r2SCAN meta-GGA gives the (101) surface of SrMgIn3 in I-4m2 (ending in Mg over In) an electron work function of 3.98 eV. r2SCAN meta-GGA gives a (101)-oriented Pt1 Sm1 Sn1 surface in Pnma (Sm2Pt-terminated, with Sn beneath) an electron work function of 3.21 eV. r2SCAN meta-GGA predicts that a (0001)-oriented Hf5 Si3 surface in P63/mcm (terminated by a half-occupied layer of Hf, with Hf3Si3 beneath) has an electron work function of 3.41 eV. r2SCAN meta-GGA gives a (011)-oriented Mo1 W1 Zr1 surface in Imma (terminated by a half-occupied layer of W, with Zr beneath) an electron work function of 3.06 eV. r2SCAN meta-GGA gives a (111)-oriented antiperovskite Mn3AgN surface (Mn3Ag-terminated, with N beneath) an electron work function of 4.38 eV. r2SCAN meta-GGA gives the (110) surface of Ca5Ga3 in I4/mcm (ending in half a plane of Ga over 2 Ca) an electron work function of 2.93 eV. r2SCAN meta-GGA predicts that the (110) surface of Sc2Rh5GaB2 in P4/mbm (ending in 2 Ga over ScRh2) has an electron work function of 4.00 eV. r2SCAN meta-GGA predicts that the (0001) surface of Mo15S19 in P63/m (ending in S over 3 Mo, 3 S and S) has an electron work function of 5.55 eV. r2SCAN meta-GGA gives a (0001)-oriented ordered ScMg0.5Zn1.5 surface in P-3m1 (Mg-terminated, with Zn beneath) an electron work function of 3.42 eV. r2SCAN meta-GGA gives a (011)-oriented As2 Mn1 Mo1 surface in Pmn21 (As-terminated, with As and 2 Mn beneath) an electron work function of 4.94 eV. r2SCAN meta-GGA gives a (101)-oriented Cu2 Dy1 Ge2 surface in I4/mmm (Cu-terminated, with Ge beneath) an electron work function of 4.80 eV. r2SCAN meta-GGA gives a (021)-oriented Ba3 Ir2 La1 O9 surface in C2/c (La-terminated, with Ba beneath) an electron work function of 2.15 eV. r2SCAN meta-GGA gives a (10-10)-oriented Fe2P-type Pd2Ge surface (Pd-terminated, with Ge, Pd and Pd2Ge beneath) an electron work function of 4.63 eV. r2SCAN meta-GGA gives a (010)-oriented O5 Sc5 Si1 surface in C2/m (O5 Sc5 Si1-terminated, with O5 Sc5 Si1 beneath) an electron work function of 2.66 eV. r2SCAN meta-GGA gives the (10-10) surface of CaCdSn in P-62m (ending in half a plane of Cd over Sn) an electron work function of 4.05 eV. r2SCAN meta-GGA gives a (10-10)-oriented B8 aluminum phosphide surface (terminated by a half-occupied layer of Al, with P beneath) an electron work function of 4.47 eV. r2SCAN meta-GGA predicts that a (11-21)-oriented Ag1 In3 Rh2 Y3 surface in P-62m (terminated by a half-occupied layer of Ag, with In beneath) has an electron work function of 3.93 eV. r2SCAN meta-GGA gives a (110)-oriented Os1 V1 surface in Pm-3m (Os1 V1-terminated, with Os1 V1 beneath) an electron work function of 4.78 eV. r2SCAN meta-GGA predicts that a (201)-oriented B2 W3 surface in P4/mbm (B-terminated, with W beneath) has an electron work function of 4.82 eV. r2SCAN meta-GGA predicts that a (100)-oriented Pd1 Y2 surface in Pnma (Y-terminated, with Y and Pd beneath) has an electron work function of 2.74 eV. r2SCAN meta-GGA gives a (100)-oriented rocksalt holmium monoselenide surface (HoSe-terminated, with HoSe beneath) an electron work function of 2.75 eV. r2SCAN+rVV10 gives a (021)-oriented Nb1 Ni1 Te5 surface in Cmcm (Te-terminated, with NbTe beneath) an electron work function of 5.04 eV. r2SCAN meta-GGA gives a (100)-oriented L12 YPd3 surface in Pm-3m (YPd-terminated, with 2 Pd beneath) an electron work function of 3.69 eV. r2SCAN meta-GGA predicts that a (010)-oriented surface of NiGe (nickel germanide) in C2/m (NiGe-terminated, with NiGe beneath) has an electron work function of 4.81 eV. r2SCAN meta-GGA gives a (11-20)-oriented Au2 Ga3 Mg3 Pd1 surface in P-62m (terminated by a half-occupied layer of Ga, with 2 Ga beneath) an electron work function of 4.30 eV. r2SCAN meta-GGA gives the (001) surface of Pt5Se4 in P21/c (ending in Pt over 2 Se) an electron work function of 5.33 eV. r2SCAN meta-GGA gives a (001)-oriented Nb1 O33 Ta12 surface in C2 (O-terminated, with Ta beneath) an electron work function of 6.31 eV. r2SCAN meta-GGA gives a (100)-oriented Cr3 Rh1 surface in Pm-3n (terminated by a half-occupied layer of Cr, with Cr2Rh beneath) an electron work function of 4.23 eV. r2SCAN meta-GGA gives a (10-10)-oriented Ga1 Hf1 Rh1 surface in P-62m (terminated by a half-occupied layer of Ga, with Rh beneath) an electron work function of 4.31 eV. r2SCAN+rVV10 predicts that the (0001) surface of La3ZrSb5 in P63/mcm (ending in ZrSb2 over La3Sb3) has an electron work function of 3.76 eV. r2SCAN meta-GGA predicts that a (210)-oriented Ge13 Ru4 Y3 surface in Pm-3n (terminated by 2 Ge (out of 3 Ge), with Ge beneath) has an electron work function of 4.22 eV. r2SCAN meta-GGA gives a (10-1)-oriented surface of MoAs2 (molybdenum diarsenide) in C2/m (As-terminated, with As and Mo beneath) an electron work function of 5.06 eV.